When the (Mn_i + B_Si) complex in c-silicon (charge 0, spin 2, about Cs symmetry, nucleus: Mn with 1 B at 2.25 Å and 9 Si at 2.41 to 2.81 Å, part of the defect and with the most spin) is calculated with HSE06, the spin-up minus spin-down electron count in the atom's Voronoi cell is 3.746 electrons, the local s-channel spin population (PAW-sphere projection) is 0.024 electrons, the PAW-sphere p spin population of the atom is 0.027 electrons and the integrated d spin density inside the atomic PAW sphere is 3.614 electrons.